{"compound": "hydroxylated (-111) surface of monoclinic HfO2 with 2.3 terminal OH/nm² and 2.3 bridging OH/nm²", "system": "band of the O-H stretch of hydrogen-bonded OH bonded to two Hf (the lower in wavenumber of 2 such; one mode per cell) at the reacting site after the step O-H* + O-Hf(OH)3* → (O)2Hf(OH)2* + H2O (earlier: HfCl4 binds at O-H and loses Cl as HCl, then H2O replaces the grafted group's Cl with OH, releasing HCl (three times)), A_cell = 1.3 nm²", "method": "r2SCAN+rVV10", "remark": "not checked against measurements; the product may have lower forms", "infrared intensity per cell for polarization perpendicular to the surface [km/mol]": 28}
{"compound": "α-cristobalite SiO2(101) with 4.9 NH2 per nm²", "system": "etch step (*O)SiF3 + Cl2(g) → *OCl + SiClF3(g) (Cl2 breaking the last Si-O back bond; once the site has reacted with 2 HF), 1.63 nm² slab model", "method": "rev-vdW-DF2//r2SCAN+rVV10", "remark": "r2SCAN+rVV10 missed its lab check on barriers; a lower path may exist; the surface is metastable, as it has a lower form", "E_a (from the adsorbed state) [eV]": 3.03, "saddle-point energy relative to the separated-reactant asymptote [eV]": 2.47, "reverse barrier from the adsorbed products [eV]": 1.31}
{"compound": "Ir", "space_group": "Fm-3m", "system": "step along [1-10] on the (110) surface, unreconstructed, one layer high, from the vicinal (7 7 -1) surface with terraces 13.4 Å wide, mean over the Ir atoms with 11 neighbours within 3.25 Å", "method": "DFT-PBEsol", "displacement Δz from the ideal bulk site along the outward normal of the vicinal surface [Å]": 0.06, "mean signed deviation of bond lengths from their bulk values [%]": -0.3, "mean energy of the filled d states (E_F set to zero) [eV]": -3.70}
{"compound": "a-Si3N4 with coverages of 4.3 nm⁻² for F and 4.3 nm⁻² for NH", "system": "etch step (*N)3SiF + FNO(g) → (*N)2SiF2 + *N(NO) (FNO breaking the Si-N back bond), cleavage of the 1.77 Å bond of the Si initially coordinated by F at 1.58 Å and N at 1.73, 1.77 and 1.80 Å, cell area 1.16 nm²", "method": "HSE06-D3(BJ)//r2SCAN+rVV10", "remark": "r2SCAN+rVV10 missed its lab check on barriers; a lower path may exist; its edge-sharing tetrahedra may be unusually reactive; one patch of a glass that a learned potential made; one site of one small amorphous model; the saddle may be that of another motion; the surface is metastable, as it has a lower form", "E_a (from the adsorbed state) [eV]": 0.81, "saddle-point energy relative to the separated-reactant asymptote [eV]": 0.46, "reverse barrier [eV]": 1.71}
{"compound": "alpha-Al2O3", "system": "La–La complex (LaAl–LaAl), charge +1, spin 1/2, about C1 symmetry, nucleus: Al with 6 O at 1.80 to 2.01 Å, 1.96 Å from the atom with the most spin", "method": "DFT-HSE06", "remark": "the isotropic part lacks core polarization", "²⁷Al isotropic hyperfine coupling constant [MHz]": -14.9, "b(²⁷Al) = (A_∥ − A_iso)/2 [MHz]": 0.52}
{"compound": "amorphous InGaZnO4 with a surface OH density of 6.9 nm⁻²", "system": "band of the bend of OH bonded to Ga and In (the highest in wavenumber of 4 such; one mode per cell) at the reacting site before the step O-H* + MoO2Cl2 → O-MoO2Cl* + HCl, A_cell = 1.2 nm²", "method": "DFT-PBEsol", "remark": "such values missed their lab check in r2SCAN+rVV10; one small patch, and a learned potential made the glass", "wave number (harmonic) [cm^-1]": 1073}
{"compound": "hydroxylated w-ZnO(0001) with a bridging OH coverage of 5.6 nm⁻²", "system": "surface Zn atom (bonded to 3 O, and to O of the adsorbate; 1.3 Å below the adsorbate-free surface's top heavy atom) beside the adsorbed product of the step O-SnMe3* + H2O → O-SnMe2(OH)* + CH4 (earlier: SnMe4 binds at O-H and loses Me as CH4), 0.92 nm⁻² coverage", "method": "PBEsol ΔSCF on r2SCAN+rVV10 geometries", "remark": "its lab check passed, but had no case like this; the slab has an unscreened polarization field; the slab's own field lowers the top's lines by roughly 0.2 eV against the substrate's; the product may have lower forms", "ΔBE(Zn 2p3/2) vs. the substrate peak [eV]": 0.04}
{"compound": "H-terminated Si0.5Ge0.5(100)-(2×1) with one H per dimer atom", "system": "etch step H(g) → H (on the site's neighbour Si), with the surface's Ge-Si parted (the first reaction of H• near the Si-Si back bond of (*GeH)(*Si)2SiH), near the site: one Si that starts bonded to Si at 2.35, Ge at 2.38, Ge at 2.40 and Ge at 2.41 Å, 1.22 nm² cell", "method": "r2SCAN+rVV10", "remark": "this method missed its lab check on barriers; another bond may react more easily; no saddle was found; one random arrangement of the alloy; semilocal DFT tends to lower or remove radicals' barriers", "ΔE‡ relative to the initial state of the path [eV]": 0.00}
{"compound": "β-Ga2O3:Ce (C2/m, [Ce] = 6.3×10²⁰ cm⁻³, on 1.67% of Ga sites)", "system": "periodic supercell, dopant charge state q = 0, site next to 6 O, undoped r2SCAN cell parameters, SOC not included", "method": "LAK on r2SCAN geometries", "remark": "not checked against measurements; dopant states pin the Fermi level, so the carrier count is an estimate", "dopant-induced VB edge shift (host-core reference) [eV]": -0.008, "Bloch character retained by the valence band edge [%]": 95, "Ce share of the VB edge [%]": 0.2, "valence band edge spin splitting (minority minus majority) [eV]": 0.000, "dopant-induced CB edge shift (host-core reference) [eV]": 0.069, "unfolded spectral weight of the conduction band minimum [%]": 96}
{"compound": "reaction SiH3N(CH3)2* → SiH2N(CH3)2* + H* on Si-terminated Mo3Si(110) precovered with 3.7 N(CH3)2 per nm²", "system": "lateral cell area: 1.35 nm²", "method": "harmonic transition-state theory on rev-vdW-DF2", "remark": "this method missed its lab check on clean surfaces' barriers; the layer rearranges into a higher form than its reference, and a lower one may exist; the search may have missed a lower arrangement of the layer; any barrier to entering the layer is left out; may be too fast, as any rise to the separated fragments isn't counted", "base-10 logarithm of the reaction probability per incident gas molecule at 300 °C, if not blocked by the layer": 0.0}
{"compound": "TiO2", "space_group": "P4_2/mnm", "system": "rutile-type structure, shear on (110) along [001], other stresses relaxed", "method": "DFT-r2SCAN", "stiffness of the softest long-wavelength acoustic mode at a shear strain of 1.4% [GPa]": 46.7}
{"compound": "HCOOH* → HCOO* + H* on Cp-precovered Rh(111) (1.3 Cp/nm²)", "system": "lateral cell area: 1.57 nm²", "method": "RPBE//rev-vdW-DF2", "forward activation barrier from the adsorbed reactant [eV]": 0.43, "E_a of the reverse step, with the products adsorbed apart as the reference [eV]": 0.92}
{"compound": "amorphous In-Ga mixed oxide with a molar In-to-Ga ratio of 1:2", "system": "O atom (of a hydroxyl; neighbours Ga at 1.87 Å (which has 4 O), In at 2.17 Å (6 O); H at 1.016 Å; 1.02 Å from the defect) at interstitial H (charge +1; as a hydroxyl; nearest metals Ga at 2.3 Å, In at 2.5 Å, Ga at 2.7 Å, Ga at 2.8 Å and In at 3.1 Å), 1 eV smearing, energy calibration from the experimental ZnO peak position", "method": "r2SCAN with a full core hole", "remark": "such values missed their lab check; a learned potential made the glass", "O K-edge absorption onset at a cross section of 0.25 Mb [eV]": 533.64, "E_centroid (O K-edge XAS, 528–548 eV) [eV]": 539.47, "oxygen K-edge absorption peak energy (1st of 2 peaks) [eV]": 535.1, "O K-edge NEXAFS peak energy (2nd peak out of 2) [eV]": 539.9}
{"compound": "pristine molybdenum (110) substrate", "system": "Si atom (bonded to 3 H and N, and to 2 Mo of the surface) of intact adsorbed SiH3(NMe2), 0.89 nm⁻² coverage", "method": "RPBE ΔSCF on r2SCAN+rVV10 geometries", "remark": "its lab check passed, but had no case like this; at best metastable, as a reacted form is lower", "BE(Si 2p3/2) relative to the Fermi edge with single-line experimental calibration [eV]": 100.35}
{"compound": "N diffusion within the Σ5 symmetric tilt grain boundary with (210) boundary plane and [001] tilt axis in fcc Ag", "method": "RPBE", "remark": "the same calculation in r2SCAN missed its lab check", "barrier to interstitial diffusion of N along [001] [eV]": 0.23, "barrier to interstitial diffusion of N along [1-20] [eV]": 0.25}
{"compound": "aqueous [Ce(C2H4NO2)2(OH)(H2O)3]", "system": "dodecahedral, doublet, ligand bound by 2 amine N and 2 carboxyl O; ligand, in any protonation state: glycinate", "method": "B3LYP-D4/C-PCM with no outer waters", "d(O–H) of the most positively charged hydrogen [Å]": 0.970, "vibrational ZPE [kJ/mol]": 575.5, "ligancy of Ce": 8}